Calculated properties

1. rhombohedral Ni12CaB6 (space group R-3m, No. 166), (11-20) slab, terminated by 3 Ni, with 2 Ni beneath and, on the other side, CaNi2B2-terminated, with 3 Ni beneath: r2SCAN mean specific surface energy 2.34 J/m2, mean surface stress (f_xx + f_yy)/2 (tension positive) 1.9 N/m
2. Mg3GeN (space group Pm-3m), (100) surface, ending in MgGe over Mg2N and, on the other side, ending in Mg2N over MgGe: r2SCAN mean specific surface energy 0.92 J/m2, mean surface stress (f_xx + f_yy)/2 (tension positive) 1.9 N/m
3. Y2Al (space group Pnma), (100) surface, ending in half a plane of Y over Y and, on the other side, ending in half a plane of Y over Y and Al: r2SCAN mean specific surface energy 1.24 J/m2, mean surface stress (f_xx + f_yy)/2 (tension positive) 1.0 N/m
4. MgSc2O4 (space group Fd-3m), (100) surface, ending in half a plane of Mg over Sc2O4: r2SCAN mean specific surface energy 1.28 J/m2, occupied surface-state level above the bulk VBM 0.45 eV, mean surface stress (f_xx + f_yy)/2 (tension positive) 1.0 N/m
5. orthorhombic Fe2VB4 (space group Immm, No. 71), (011) slab, terminated by a half layer of V, with Fe beneath: r2SCAN mean specific surface energy 3.32 J/m2, mean surface stress (f_xx + f_yy)/2 (tension positive) 0.6 N/m
6. orthorhombic Sn4Pd2CaSr (space group Amm2, No. 38), (100) slab, Sn-terminated, with CaPd beneath and, on the other side, Sn-terminated, with SrPd beneath: r2SCAN mean specific surface energy 0.76 J/m2, mean surface stress (f_xx + f_yy)/2 (tension positive) 1.6 N/m
7. rhombohedral Ti5Si (space group R32, No. 155), (10-11) slab, Ti-terminated, with Si beneath and, on the other side, Ti-terminated, with Ti and Ti beneath: r2SCAN mean specific surface energy 2.22 J/m2, mean surface stress (f_xx + f_yy)/2 (tension positive) 2.1 N/m
8. NaZn13-type Cu13La, (111) slab, terminated by 3 Cu, with Cu beneath and, on the other side, terminated by 3 Cu, with La beneath: r2SCAN mean specific surface energy 1.59 J/m2, mean surface stress (f_xx + f_yy)/2 (tension positive) 1.2 N/m
9. monoclinic In2Ag2Se3S (space group C2, No. 5), (001) slab, Se-terminated, with In beneath and, on the other side, Ag-terminated, with Se beneath: r2SCAN+rVV10 mean specific surface energy 0.49 J/m2, mean surface stress (f_xx + f_yy)/2 (tension positive) 0.1 N/m
10. defect chalcopyrite Ga2ZnSe4, (110) slab, terminated by a half layer of GaSe2, with Se beneath: r2SCAN mean specific surface energy 0.56 J/m2, occupied surface-state level above the bulk VBM 0.70 eV, mean surface stress (f_xx + f_yy)/2 (tension positive) 0.1 N/m
11. orthorhombic CuSc3S (space group Cmcm, No. 63), (001) slab, terminated by a half layer of Sc, with S beneath and, on the other side, terminated by a half layer of Sc, with ScCu beneath: r2SCAN mean specific surface energy 1.41 J/m2, mean surface stress (f_xx + f_yy)/2 (tension positive) 0.6 N/m
12. trigonal GeSb4Te4 (space group P-3m1, No. 164), (0001) slab, Sb-terminated, with Sb beneath and, on the other side, Te-terminated, with Sb beneath: r2SCAN+rVV10 mean specific surface energy 0.20 J/m2, mean surface stress (f_xx + f_yy)/2 (tension positive) 0.7 N/m
13. orthorhombic Ga4Pt2ScY (space group Amm2, No. 38), (102) slab, terminated by a half layer of Sc, with Y beneath and, on the other side, terminated by a half layer of Sc, with Ga beneath: r2SCAN mean specific surface energy 1.53 J/m2, mean surface stress (f_xx + f_yy)/2 (tension positive) 1.0 N/m
14. rhombohedral Rh5Sr6O15 (space group R32, No. 155), (21-31) slab, terminated by O (out of RhO2), with Sr (out of SrO), a half layer of O, Rh, SrO, RhO, 2 O and RhO2 beneath and, on the other side, Sr-terminated, with SrO, a half layer of O, O, Rh, O (out of SrO), O, RhO (out of RhO2) and SrO beneath: r2SCAN mean specific surface energy 1.12 J/m2, mean surface stress (f_xx + f_yy)/2 (tension positive) 1.1 N/m
15. tetragonal PtPdIrRu (space group P4mm, No. 99), (101) slab, terminated by a half layer of Ru, with Pt beneath and, on the other side, terminated by a half layer of Ru, with Ir beneath: r2SCAN mean specific surface energy 2.47 J/m2, mean surface stress (f_xx + f_yy)/2 (tension positive) 3.2 N/m
16. cubic Ag16Ca6N (space group Im-3m, No. 229), (100) slab, terminated by a half layer of Ag, with Ca2Ag4 beneath and, on the other side, terminated by a half layer of Ag, with Ca4Ag4N beneath: r2SCAN mean specific surface energy 0.86 J/m2, mean surface stress (f_xx + f_yy)/2 (tension positive) 0.8 N/m